With RPBE, we obtain for IrAl(110) / TaN(0001) (WC type, Ta-terminated) coincidence interface containing interstitial B (one solute atom per 1.14 nm², with TaN strained -0.4% and -4.2% to fit a 9:16 surface-cell match at 5.9° rotation) (remark: not checked against measurements; an idealized interface, with no sites tried inside the TaN) a segregation energy from an interstitial site in bulk IrAl (negative if bound) (most stable site) of -3.78 eV.